1. ZnAl2Se3S (R-3m): r²SCAN+rVV10 volume 20 Å³/atom
2. Pb3Br2F4 (P-3m1): r²SCAN+rVV10 density 6.93 g/cm^3, E_coh per atom 3.77 eV/atom
3. GaP with Zn impurities at 10^16.7 cm⁻³, grown at 800 °C under conditions corresponding to 0.5 on a scale from anion-poor (0) to anion-rich (1): VASP (PBEsol with hybrid band edges) log10 of the hole concentration in cm⁻³ 16.68, log10(compensating charge concentration [cm^-3]) 12.79, log₁₀(solubility/cm⁻³) 19.60, thermodynamic supersaturation -1.06 eV
4. Cu2Zn2S3 (P3m1): r²SCAN formation enthalpy -0.5 eV/atom
5. AlAs with Be impurities at 10^18.1 cm⁻³, grown at 600 °C under conditions corresponding to 0.42 on a scale from anion-poor (0) to anion-rich (1): VASP (PBEsol with hybrid band edges) log10 of the hole concentration in cm⁻³ 17.22, acceptor level E_A 0.0690 eV, log10(compensating charge concentration [cm^-3]) 17.61, thermodynamic supersaturation 0.0544 eV
6. Ag/Ge(110) interface with an interlayer of 3 atomic layers of AlAs: PBEsol line-up and work functions (HSE06 valence edge cancels) pinning factor S 0.082
7. RbAlP2O6Cl2 (P-3m1): r²SCAN density 2.60 g/cm^3, energy above the convex hull of competing phases 71 meV per atom, E_coh per atom 4.93 eV/atom
8. AgCuZnCl4 (I-4): r²SCAN volume 24 Å³/atom